DFT results

Calculations on an N atom (bonded to 2 C and Si; one of 3 alike) of gaseous tris(dimethylamino)(methyl)silane (SiMe(NMe2)3) (free molecule) with r2SCAN ΔSCF on r2SCAN+rVV10 geometries yield a N 1s XPS binding energy on the vacuum scale with single-line experimental calibration of 403.61 eV, an EB(N 1s) − EB(N 1s of N bonded to 3 H in gas-phase NH3) of -1.91 eV, a N 1s initial-state shift vs. N bound to 3 H in NH3(g) of -0.18 eV and a N 1s core-level shift minus its initial-state part, relative to N bonded to 3 H in gas-phase NH3 of -1.73 eV.